Computed values

## TlGeSbBr6(11-20) surface (P312), 10.7 Å thick
r2SCAN+SOC results
remark: doubtful: it includes the strain energy of another functional's geometry
γ_surf: 0.1 J/m²

## Lu2Zr2O7 (C2/m), (010) surface, 9.2 Å film
HSE06 results
electron affinity (EA): 2.1 eV

## alpha-Sn (Fd-3m)
r2SCAN results
DOS within ~0.4 eV of E_F: 0.054 states/eV per atom

## Sc2Te3 (P-1), neutral V_Te (5-fold site), periodic cell with 30 atoms
r2SCAN+D3(BJ) results
remark: doubtful: the moment doesn't fit the electron count, so bands are partly filled on this k-mesh
total spin moment per cell: 1.167 μ_B
largest single-site spin moment (m_max): 0.151 μ_B

## In6Ga2PtO8 (Fm-3m)
HSE06 results
calculated largest energy gap near the Fermi level: 1.589 eV
calculated highest occupied to lowest unoccupied eigenvalue gap: 1.589 eV

## MnNiSn (F-43m)
PBEsol+DMFT results
largest local d moment surviving at long times in the paramagnet: 3.607 μ_B
max. d-shell μ_inst: 3.752 μ_B

## Ir3Cu4Al3 (P-1), Ag_Cu (next to 4 Al, 4 Cu and 3 Ir), 1 of 12 replaced
r2SCAN results
substitution energy E_sub: 0.5 eV

## Hf3Co2Cu3 (P31m), Rh_Co, 1 of 6 replaced
HSE06 results
DOS within ~0.4 eV of E_F: 0.410 states/eV per atom

## RhAg8 (I4/mmm)
PET-OMAD-S (machine-learned potential) results
ΔE_f: 0.1 eV/atom

## NaGeF2Br (P21/m)
PBEsol results
relative permittivity ε_r (electronic contribution, averaged over directions): 3.567
orientationally averaged refractive index in the long-wavelength limit: 1.889

## Cs2LiAgBr2Cl2 (Pmm2)
r2SCAN+D3(BJ) results
ΔE_f: -1.8 eV/atom

## VZn3Ga3 (R-3m), neutral Zn_V, relative to the pure elements, supercell of 28 atoms
LDA results
remark: doubtful: it includes the strain energy of another functional's geometry
formation energy: 2.5 eV

## Zr2Ti2As4TeSe3 (C2)
PET-OMAD-S (machine-learned potential) results
Voigt–Reuss–Hill shear modulus: 60.03 GPa
Young's modulus (Voigt–Reuss–Hill average): 147.1 GPa
maximum phonon frequency at Γ (simulation cell): 291.1 cm^-1
excess enthalpy over a mechanical mixture of Imm2 ZrTiAs2Te2 and Imm2 ZrTiAs2Se2: 15.59 meV/atom
Poisson's ratio (Voigt–Reuss–Hill average): 0.225
longitudinal sound speed in the polycrystalline material: 5.013 km s⁻¹

## AlB2-type ScB2 (P6/mmm), Ga_Sc, with 25% gallium
HSE06 results
DOS within ~0.4 eV of E_F: 0.240 states/eV per atom

## Nb2CrRu (P4/mmm), (110) surface, 8.7 Å film
PBEsol results
DOS within ~0.2 eV of E_F: 1.156 states/eV per atom

## MgAg2AsS4 (I-4), neutral V_Mg, relative to the pure elements, supercell of 32 atoms
PET-OMAD-S (machine-learned potential) results
formation energy: 2.4 eV

## LiSrBi(100) surface (Pnma), 16.2 Å thick
HSE06 results
remark: doubtful: the cells may differ in a second way, such as a distortion that only some of them made, so their differences needn't come from the stated change
calculated direct gap E_g,dir: 0.923 eV

## Y3ScO6 (R-3), Bi_Y, 1 of 12 replaced
HSE06 results
calculated largest energy gap near the Fermi level: 5.061 eV
calculated highest occupied to lowest unoccupied eigenvalue gap: 5.061 eV

## RbTlC2O6 (R-3), neutral V_C, periodic cell with 30 atoms
HSE06 results
calculated largest energy gap near the Fermi level: 2.422 eV
calculated highest occupied to lowest unoccupied eigenvalue gap: 2.422 eV

## Co4NiCu2 (R-3m)
mTASK results
net magnetization: 1.1 μ_B/atom

## Rb2N3I (P4/mbm), Se_I, 1 of 8 replaced
r2SCAN+D3(BJ)-ATM results
total spin moment per cell: 1 μ_B
largest single-site spin moment (m_max): 0.836 μ_B

## Ga3Al2PSb4 (R3m)
r2SCAN results
DOS within ~0.2 eV of E_F: 0.033 states/eV per atom

## ordered Ga0.5Al0.5P (C2), In_Al (site 2 of 3), 1 of 9 replaced
PET-OMat-S (machine-learned potential) results
substitution energy E_sub: 0.9 eV

## CdZnIn4O8 (C2/m), neutral Li_i, relative to the pure elements, supercell of 28 atoms
r2SCAN results
formation energy: -0.8 eV